According to mBEEF, Y6PtIn2 (P-62m) has a density of electronic states g(E) within roughly 0.4 eV on either side of the Fermi level of 1.273 states/eV per atom.

According to DFT-r2SCAN, the (100) surface plane of ordered In0.5Al0.5As0.5Sb0.5 (Pmn2_1) (10.8 Å film) has an electron affinity χ of 3.8 eV.

According to r2SCAN+D3(BJ), a 2D form of ZrSSe (Pmn2_1) (5 layers) has a harmonic average of the effective mass of holes over crystal directions of 0.239 m_0.

At the r2SCAN+rVV10 level, the (010) surface plane of ordered CdS0.75Te0.25 (Cm) (10.6 Å film) shows an electron affinity χ of 4.1 eV.

At the DFT-HSE06 level, the (100) surface plane of YTaN2O (Pnma) (11.4 Å film) shows an electron affinity χ of 2.9 eV.

At the SOGGA11 level, a Lu-for-Sr substitution in double perovskite Sr2CaMoO6 (1 in 8) (remark: doubtful) shows a total spin moment per cell of 0.212 μB and a maximum spin magnetic moment on a single atom of 0.071 μB.

According to DFT-r2SCAN, the (001) surface plane of CsVSe2 (C2/c) (5.3 Å film) has a γ_surf of 0.4 J m⁻².

According to DFT-HSE06, ordered Cd0.25Zn0.125Hg0.625S0.25Te0.75 (Cm) has a computed E_gap of 0.4 eV.

According to PET-OMat-S (machine-learned potential), the (001) surface plane of SrAgVTe3 (P2_1/m) (9.4 Å film) has a γ_surf of 0.2 J m⁻².

According to DD-PBE0, Cs2Rb2HgBi2 (R-3m) has a computed largest spacing between adjacent energy levels near the Fermi level of 1.170 eV and a computed occupied-unoccupied gap of 1.170 eV.

At the HISS level, a sheet of CoCl3 (C2/m) (1 layer) (remark: doubtful) shows a CBM effective mass of 2.88 m_0.

At the DFT-r2SCAN level, F substituting for O in IrO2 (Pa-3) (12.5% F) shows an a of 4.935 Å, a mean dopant-site bond length (CN = 3) of 2.101 Å and a volumetric strain based on volume per atom of 2.017 %.